DFT results

compound & space group & system & theory & D(E) averaged from about 0.2 eV below to about 0.2 eV above EF [states/eV per atom] & spin polarization near EF [%] & maximum site-projected spin moment [Bohr magnetons] \\
\hline
(110)-oriented RuIrCo3 surface & I4mm, no. 107 & 3.7 Å thick layer & r2SCAN & 1.074 & -17.95 & 1.951 \\